DFT results

| Crystal | Space group | System | Theory | Remark | E_f [eV/atom] | experiment |
|---|---|---|---|---|---|---|
| Mo1 O6 Se1 | P4/mmm | - | LDA | - | -1.1 | - |
| Pt6 Se5 Te1 | R32 | - | MACE-MPA-0 (machine-learned potential) | - | -0.1 | - |
| cubic HfO2 | Fm-3m | - | PBE | doubtful: it includes the strain energy of another functional's geometry | -3.4 | HfO2 (monoclinic, P21/c): formation enthalpy = -1144.7 kJ/mol (298 K) |
| NaLiS2 | P3m1 | P3m1 order with 75% unlike pairs | MACE-MPA-0 (machine-learned potential) | - | -0.9 | - |
| Ge1 Sc2 Se2 Te2 | Imm2 | - | PBEsol | - | -1.0 | - |
| N3 Nb1 Ta1 Zr1 | Imm2 | - | PET-OMAD-S (machine-learned potential) | - | -1.4 | - |
| C5 Ge1 Si4 Sn2 | Pm | - | PBEsol | doubtful: it includes the strain energy of another functional's geometry | 0.3 | - |
| Ge1 Si3 Ti4 | Fmmm | - | r2SCAN | - | -0.5 | - |